Computed values

formula	symmetry	system	functional	remark	result
ThNi	Pnma	-	r²SCAN+rVV10	-	density of electronic states g(E) within roughly 0.4 eV on either side of the Fermi level 0.849 states/eV per atom
NbSiC2	P3m1	N incorporated on the C sublattice (N_{C}) (site 1 of 6), 16.7% N substitution	DFT (r2SCAN)	-	density of electronic states g(E) within roughly 0.4 eV on either side of the Fermi level 0.385 states/eV per atom
Li5Al4	C2/m	-	DFT (PBE)	-	density of electronic states g(E) within roughly 0.4 eV on either side of the Fermi level 0.160 states/eV per atom
A15 niobium-tin	-	-	DFT (PBE)	doubtful	density of electronic states g(E) within roughly 0.4 eV on either side of the Fermi level 1.098 states/eV per atom
TiMo3Ge8	Pm	-	PW91	-	density of electronic states g(E) within roughly 0.4 eV on either side of the Fermi level 0.369 states/eV per atom
HfTiTe4	P-3m1	neutral interstitial H atom (H_{i}), 24-atom simulation cell	PBE+D3(BJ)	-	density of electronic states g(E) within roughly 0.4 eV on either side of the Fermi level 0.411 states/eV per atom
La2AlPt3	R-3m	-	DFT (PBEsol)	-	density of electronic states g(E) within roughly 0.4 eV on either side of the Fermi level 0.624 states/eV per atom; ΔH_mix relative to LaAl2 (Fd-3m) and LaPt2 (Fd-3m) -119.2 meV/atom
Nb4VSe8	P6_3/mmc	neutral missing Se atom (Va_{Se}) (3-fold site), 26-atom simulation cell	DFT (r2SCAN)	-	density of electronic states g(E) within roughly 0.4 eV on either side of the Fermi level 0.333 states/eV per atom; spin polarization ratio near the Fermi energy 10.75 %; cell spin magnetic moment 4.791 μB; maximum local spin moment 1.855 μB